Computed values

tetragonal Ir₅Al₃ (space group No. 123), (104) surface plane by r2SCAN meta-GGA => work function 5.17 eV
CrIrTeO6 (space group P42nm) by HSE06 hybrid DFT => net magnetic moment μ 0.00 μB per atom
K3GeBS5 (space group P-1) by r2SCAN meta-GGA => theoretical density 1.98 g/cm³, E_hull (compound itself excluded from the hull) 42 meV/atom, cohesive energy (E_coh) 3.77 eV per atom
zinc-blende CdS (space group F-43m) by r2SCAN meta-GGA => theoretical density 4.72 g/cm³, E_hull (compound itself excluded from the hull) -414 meV/atom, cohesive energy (E_coh) 2.82 eV per atom; vs experimental value: density = 4.82 g/cm³ (cubic); CdS (P63mc): cohesive energy = 2.85 eV per atom (Born-Haber cycle)
trigonal NaCr(SeO₃)₂ (space group No. 143), (101̄0) surface plane by r2SCAN+U => surface energy per unit area 0.74 J/m²
rhombohedral Cd₂Hf₇O₁₆ (space group No. 148) by r2SCAN meta-GGA => ε_inf 4.50, min. optical phonon freq. (Γ point) 54 1/cm, highest zone-centre vibrational frequency including the LO shift 787 1/cm, average frequency of the IR-active modes 103 1/cm
cubic KSrNi₂H₆ (space group No. 225) by r2SCAN meta-GGA => shear elastic modulus 53 GPa, modulus of elasticity 129 GPa
Sb4B2O9 (space group P21212) by HSE06 hybrid DFT => theoretical minimum direct band gap 4.41 eV, theoretical band gap including spin-orbit coupling 4.23 eV, theoretical density 3.41 g/cm³, E_hull (compound itself excluded from the hull) 6 meV/atom
tetragonal La₂O₂Te (space group No. 139), gap: G0W0, wavelength: 193, period: 100, width: 30, height: 150 by r2SCAN+rVV10 with the gap of G0W0 from r2SCAN, with independent particles => refractive index n of the film at 193 nm 2.28, thin-film extinction coefficient (k) at λ = 193 nm 1.78
Ti₂AlC MAX phase (space group No. 194), spin-orbit: if heavy by r2SCAN meta-GGA => electrical resistivity due to phonon scattering at room temperature in the direction of highest conductivity (r²SCAN plus any spin-orbit coupling correction) 8.45 μΩ cm, resistivity anisotropy ρ_max/ρ_min (r2SCAN, with any spin-orbit correction) 3.92, Ziman resistivity ρe-ph at T = 77 K 0.66 μΩ cm, (1/ρ)(dρ/dT) of the phonon-limited resistivity at room temperature in r2SCAN with any SOC correction 0.449 % per K, electron transport relaxation time τtr at room temperature (Drude model, r2SCAN, incl. any SOC correction) 27.9 fs, r2SCAN plasma energy including any spin-orbit correction 3.95 eV
BaGa2Si2As2 (space group R-3m) by HSE06 hybrid DFT => theoretical band gap 0.14 eV
hexagonal BaPo (space group No. 194), temperature: 900, bands: hse06, carriers: electrons, doping: 19 by phonons at Γ and the response to a field (r2SCAN+rVV10) => static relative permittivity supplied to AMSET 11.9, effective polar-optical-phonon (POP) energy 15 meV
monoclinic La₂CdPdO₆ (space group No. 14) by HSE06 hybrid DFT => formation energy from the elements -2.14 eV per atom
orthorhombic TiSiO₄ (space group No. 65) by HSE06 hybrid DFT => theoretical band gap 2.76 eV
monoclinic GeSi₂O₆ (space group No. 5), gap: G0W0, wavelength: 589, thickness: 500 by r2SCAN with independent particles and G0W0's gap, at 589 nm => real part of the refractive index at 589 nm (provided the direct gap exceeds the photon energy) 1.53, birefringence at 589 nm (if below the direct band gap) 0.008
monoclinic Na₂Mo₂O₇ (space group No. 12), (110) surface plane by r2SCAN meta-GGA => surface energy per unit area 0.26 J/m²
tetragonal Mg₁₄CdZnO₁₆ (space group No. 123) by HSE06 hybrid DFT => net magnetic moment μ 0.00 μB per atom
Sc4AlP5 (space group I4/m) by r2SCAN, with independent particles => thin-film extinction coefficient (k) at λ = 365 nm 2.14, refractive index n of the film at 365 nm 2.98
orthorhombic ordered Ge₀.₅Si₀.₅C (space group No. 26), (120) surface plane by r2SCAN meta-GGA => surface energy per unit area 2.49 J/m²
Au3Sn2 (space group R-3m) by r2SCAN+rVV10 => current spin polarization P (majority minus minority) 0.00 %, square root of the Fermi-surface average of v_F² 12.26 10⁵ m/s, ħω_p (minimum over directions) 7.61 eV, resistivity × mean free path (ρλ) 9.4 10⁻¹⁶ Ω m², (ρλ)_min (best transport axis) 8.9 10⁻¹⁶ Ω m², product of bulk resistivity and mean free path along the least favourable axis 10.6 10⁻¹⁶ Ω m²
trigonal Ni₂AlGe₂ (space group No. 156) by r2SCAN+rVV10 => shear elastic modulus 49 GPa, modulus of elasticity 132 GPa
Sr2Ga2O5 (space group Ima2) by r2SCAN meta-GGA => theoretical density 5.49 g/cm³, E_hull (compound itself excluded from the hull) 25 meV/atom, cohesive energy (E_coh) 5.18 eV per atom
rhombohedral Na₂Ca₂N (space group No. 166) by r2SCAN+rVV10 => shear elastic modulus 10 GPa, modulus of elasticity 25 GPa
orthorhombic VO₂F (space group No. 59), (111) surface plane by r2SCAN+rVV10 => surface energy per unit area 0.11 J/m²